With PET-OMat-S (machine-learned potential), we obtain for Si incorporated on the P sublattice (Si(P)) in Ag₅PS₄Cl₂ [No. 38] (1 in 4) a substitution energy of -1.00 eV. With rev-vdW-DF2, we obtain for I substituting for S (next to 3 In) in InGaSSe [R3m] (1 in 8) (remark: doubtful) a substitution energy of 1.26 eV. Calculations on vanadium incorporated on the Ti sublattice (site 2 of 3) in Ti₃WAl₈ [No. 38] (1 in 9) with PET-OMat-S (machine-learned potential) yield a substitution energy of 0.74 eV. With DFT (LDA), we obtain for Cd incorporated on the Al sublattice (Cd(Al)) in Heusler TiRu₂Al (1 in 8) a substitution energy of 2.91 eV. With DFT (PBEsol), we obtain for F substituting for N (next to 4 Hf, 1 Nb and 1 Zr) in Hf2ZrNbN4 [Cmmm] (1 in 16) a substitution energy of 0.93 eV. With PBE+D3(BJ), we obtain for Sb incorporated on the Sn sublattice (Sb(Sn)) in 2H-SnS₂ (1 in 9) a substitution energy of 1.08 eV. Calculations on Mg incorporated on the Al sublattice (Mg(Al)) (site 1 of 3) in ordered Ga₀.₅Al₀.₅As [No. 1] (1 in 6) with revTPSS (remark: doubtful: it includes the strain energy of another functional's geometry) yield a substitution energy of 0.73 eV. Calculations on vanadium incorporated on the Mo sublattice in SnMoS₄ [No. 187] (1 in 4) with DFT (PBE) (remark: doubtful: it includes the strain energy of another functional's geometry) yield a substitution energy of -0.13 eV. With DFT (PBEsol), we obtain for P incorporated on the C sublattice (P(C)) (site 2 of 5) in SiC [No. 156] (1 in 20) (remark: doubtful) a substitution energy of 2.31 eV. Calculations on substitutional Ni (Ni(Mn)) in Mn [No. 225] (1 in 27) with PET-OMat-S (machine-learned potential) yield a substitution energy of -0.02 eV. With DFT (r2SCAN), we obtain for Zr incorporated on the Sc sublattice (Zr(Sc)) (site 2 of 2) in ordered ScAuSn₀.₅Ge₀.₅ [No. 115] (1 in 8) a substitution energy of 1.09 eV. With PBE+D3, we obtain for Sn incorporated on the Al sublattice (Sn(Al)) (site 3 of 4) in ordered AlSe₀.₇₅S₀.₂₅ [No. 156] (1 in 16) (remark: doubtful: it includes the strain energy of another functional's geometry) a substitution energy of 1.64 eV. Calculations on Bi substituting for Sn in SnSi5 [I-4m2] (1 in 5) with AM05 (remark: doubtful: it includes the strain energy of another functional's geometry) yield a substitution energy of 1.00 eV. With DFT (r2SCAN), we obtain for Sb incorporated on the Si sublattice (Sb(Si)) in B20 RuSi (1 in 16) (remark: doubtful: it includes the strain energy of another functional's geometry) a substitution energy of 2.29 eV. With rVV10, we obtain for Ge incorporated on the Al sublattice (Ge(Al)) (site 4 of 4) in ordered AlP₀.₇₅Sb₀.₂₅ [No. 160] (1 in 16) (remark: doubtful: it includes the strain energy of another functional's geometry) a substitution energy of 1.87 eV. With MACE-MPA-0 (machine-learned potential), we obtain for O incorporated on the N sublattice (O(N)) (next to 6 Y) in Y₂Sc₂AlN₅ [No. 160] (1 in 15) a substitution energy of -3.54 eV. With revPBE, we obtain for Zn substituting for Li in hcp Li [P63/mmc] (1 in 36) (remark: doubtful: it includes the strain energy of another functional's geometry) a substitution energy of -0.42 eV. Calculations on Sb incorporated on the Si sublattice (Sb(Si)) in ordered Sn₀.₂₅Ge₀.₆₂₅Si₀.₁₂₅ [No. 156] (1 in 4) with PET-OMat-S (machine-learned potential) yield a substitution energy of 0.16 eV. With DFT (LDA), we obtain for Pb incorporated on the Al sublattice (Pb(Al)) (12-fold site) in Pt₃Zn₃Al₂ [No. 6] (1 in 8) (remark: doubtful: it includes the strain energy of another functional's geometry) a substitution energy of 2.93 eV. Calculations on La substituting for Ba in BaH2 [Pnma] (1 in 8) with PBEsol+D3(BJ) (remark: doubtful: it includes the strain energy of another functional's geometry) yield a substitution energy of 0.50 eV. With DFT (r2SCAN), we obtain for P incorporated on the C sublattice (P(C)) (site 3 of 3) in Hf₆C₅ [No. 12] (1 in 15) a substitution energy of 0.79 eV. With PBE+D3(BJ), we obtain for As substituting for Se (site 3 of 4) in HfZrTi2Se8 [P2/m] (1 in 16) a substitution energy of 1.73 eV. Calculations on Sn incorporated on the In sublattice (Sn(In)) (site 2 of 3) in In₅AlAs₄P₂ [No. 25] (1 in 10) with DFT (r2SCAN) (remark: doubtful) yield a substitution energy of 1.22 eV. Calculations on F incorporated on the O sublattice (F(O)) in SnOS [No. 198] (1 in 16) with DFT (PBE) yield a substitution energy of -1.17 eV.